compound  space group  case  functional  remark  result
HfCoAs  Pnma, #62  crystal structure from r2SCAN, cell edges b, a, c in order of increasing length  LAK + Boltzmann transport with a constant relaxation time  the same calculation in r2SCAN missed its lab check on Hall coefficients for a constant mean free path; its Fermi surface is small, so slight doping could change this greatly  ordinary weak-field Hall coefficient at 295 K (negative if electron-like) (field along a) -314 ×10⁻¹⁰ m³/C; ordinary weak-field Hall coefficient at 295 K (negative if electron-like) (field along b) -4.61 ×10⁻¹⁰ m³/C; ordinary weak-field Hall coefficient at 295 K (negative if electron-like) (field along c) 178 ×10⁻¹⁰ m³/C; ordinary weak-field Hall coefficient at 295 K (negative if electron-like) (averaged over directions) -46.9 ×10⁻¹⁰ m³/C
Nb$_{5}$Ge$_{3}$B  P6$_{3}$/mcm, #193  r2SCAN-relaxed structure  r2SCAN+SOC + Boltzmann transport with a constant mean free path  the same calculation in r2SCAN missed its lab check; a component's sign depends on the scattering that is assumed  ordinary weak-field Hall coefficient at 295 K (negative if electron-like) (field along a) -1.44 ×10⁻¹⁰ m³/C; ordinary weak-field Hall coefficient at 295 K (negative if electron-like) (field along c) 2.04 ×10⁻¹⁰ m³/C; ordinary weak-field Hall coefficient at 295 K (negative if electron-like) (averaged over directions) -0.279 ×10⁻¹⁰ m³/C
ZrCl  R-3m, #166  r2SCAN-relaxed structure  HSE06 + Boltzmann transport with a constant relaxation time  the same calculation in r2SCAN missed its lab check on Hall coefficients for a constant mean free path; without dispersion, so weakly bound layers or chains may lie too far apart; the lattice has imaginary phonons at 295 K in one or more functionals; the mean Hall coefficient's sign depends on the scattering that is assumed; so anisotropic that a polycrystal's value can lie far from the mean; numerically unsure, as it hardly conducts in one direction  ordinary weak-field Hall coefficient at 295 K (negative if electron-like) (field along a) -105 ×10⁻¹⁰ m³/C; ordinary weak-field Hall coefficient at 295 K (negative if electron-like) (field along c) 91.7 ×10⁻¹⁰ m³/C; ordinary weak-field Hall coefficient at 295 K (negative if electron-like) (averaged over directions) -39.3 ×10⁻¹⁰ m³/C
Pd$_{13}$Tl$_{9}$  P-3m1, #164  r2SCAN-relaxed structure  LAK + Boltzmann transport with a constant relaxation time  the same calculation in r2SCAN missed its lab check on Hall coefficients for a constant mean free path; a component's sign depends on the scattering that is assumed  ordinary weak-field Hall coefficient at 295 K (negative if electron-like) (field along a) -8.32 ×10⁻¹⁰ m³/C; ordinary weak-field Hall coefficient at 295 K (negative if electron-like) (field along c) -1.26 ×10⁻¹⁰ m³/C; ordinary weak-field Hall coefficient at 295 K (negative if electron-like) (averaged over directions) -5.97 ×10⁻¹⁰ m³/C
LaNiBN  P4/nmm  r2SCAN structure  r2SCAN+SOC + Boltzmann transport with a constant relaxation time  the same calculation in r2SCAN missed its lab check on Hall coefficients for a constant mean free path  ordinary weak-field Hall coefficient at 295 K (negative if electron-like) (field along a) -2.12 ×10⁻¹⁰ m³/C; ordinary weak-field Hall coefficient at 295 K (negative if electron-like) (field along c) -0.604 ×10⁻¹⁰ m³/C; ordinary weak-field Hall coefficient at 295 K (negative if electron-like) (averaged over directions) -1.61 ×10⁻¹⁰ m³/C
Ru$_{5}$Si$_{3}$  Pbam, #55  at the r2SCAN equilibrium geometry, lattice constants ordered c < a < b  HSE06 + Boltzmann transport with a constant mean free path  the same calculation in r2SCAN missed its lab check; the mean Hall coefficient's sign depends on the scattering that is assumed; so anisotropic that a polycrystal's value can lie far from the mean  ordinary weak-field Hall coefficient at 295 K (negative if electron-like) (field along a) 1.28 ×10⁻¹⁰ m³/C; ordinary weak-field Hall coefficient at 295 K (negative if electron-like) (field along b) -0.109 ×10⁻¹⁰ m³/C; ordinary weak-field Hall coefficient at 295 K (negative if electron-like) (field along c) -3.58 ×10⁻¹⁰ m³/C; ordinary weak-field Hall coefficient at 295 K (negative if electron-like) (averaged over directions) -0.803 ×10⁻¹⁰ m³/C
ScAg$_{4}$  I4/m, #87  r2SCAN-relaxed structure  r2SCAN + Boltzmann transport with a constant mean free path  this method missed its lab check; a component's sign depends on the scattering that is assumed  ordinary weak-field Hall coefficient at 295 K (negative if electron-like) (field along a) 3.35 ×10⁻¹⁰ m³/C; ordinary weak-field Hall coefficient at 295 K (negative if electron-like) (field along c) 1.28 ×10⁻¹⁰ m³/C; ordinary weak-field Hall coefficient at 295 K (negative if electron-like) (averaged over directions) 2.66 ×10⁻¹⁰ m³/C
YCuSi  P6$_{3}$/mmc, #194  r2SCAN-relaxed structure  r2SCAN+SOC + Boltzmann transport with a constant relaxation time  the same calculation in r2SCAN missed its lab check on Hall coefficients for a constant mean free path; the mean Hall coefficient's sign depends on the scattering that is assumed  ordinary weak-field Hall coefficient at 295 K (negative if electron-like) (field along a) 9.13 ×10⁻¹⁰ m³/C; ordinary weak-field Hall coefficient at 295 K (negative if electron-like) (field along c) 22.6 ×10⁻¹⁰ m³/C; ordinary weak-field Hall coefficient at 295 K (negative if electron-like) (averaged over directions) 13.6 ×10⁻¹⁰ m³/C
Ir$_{3}$Ge$_{7}$  Im-3m, #229  r2SCAN-relaxed structure  r2SCAN + Boltzmann transport with a constant mean free path  this method missed its lab check  ordinary weak-field Hall coefficient at 295 K (negative if electron-like) 130 ×10⁻¹⁰ m³/C
RhPb$_{2}$  I4/mcm, #140  r2SCAN-relaxed structure  r2SCAN+SOC + Boltzmann transport with a constant mean free path  the same calculation in r2SCAN missed its lab check; the mean Hall coefficient's sign depends on the scattering that is assumed  ordinary weak-field Hall coefficient at 295 K (negative if electron-like) (field along a) 1.68 ×10⁻¹⁰ m³/C; ordinary weak-field Hall coefficient at 295 K (negative if electron-like) (field along c) -4.27 ×10⁻¹⁰ m³/C; ordinary weak-field Hall coefficient at 295 K (negative if electron-like) (averaged over directions) -0.303 ×10⁻¹⁰ m³/C
Hf2Ga3  Fdd2  r2SCAN structure, axes c < a < b  LAK + Boltzmann transport with a constant mean free path  the same calculation in r2SCAN missed its lab check  ordinary weak-field Hall coefficient at 295 K (negative if electron-like) (field along a) 2.97 ×10⁻¹⁰ m³/C; ordinary weak-field Hall coefficient at 295 K (negative if electron-like) (field along b) 0.932 ×10⁻¹⁰ m³/C; ordinary weak-field Hall coefficient at 295 K (negative if electron-like) (field along c) 8.44 ×10⁻¹⁰ m³/C; ordinary weak-field Hall coefficient at 295 K (negative if electron-like) (averaged over directions) 4.11 ×10⁻¹⁰ m³/C
B19 MoIr  Pmma, #51  lattice parameters b < a < c  r2SCAN + Boltzmann transport with electron-phonon scattering  this method missed its lab check on Hall coefficients for a constant mean free path; the phonons aren't converged  ordinary weak-field Hall coefficient at 295 K (negative if electron-like) (field along a) 2.76 ×10⁻¹⁰ m³/C; ordinary weak-field Hall coefficient at 295 K (negative if electron-like) (field along b) 3.49 ×10⁻¹⁰ m³/C; ordinary weak-field Hall coefficient at 295 K (negative if electron-like) (field along c) 2.01 ×10⁻¹⁰ m³/C; ordinary weak-field Hall coefficient at 295 K (negative if electron-like) (averaged over directions) 2.75 ×10⁻¹⁰ m³/C; phonon-limited Hall mobility at 295 K (from the means over directions) 24 cm²/(V s)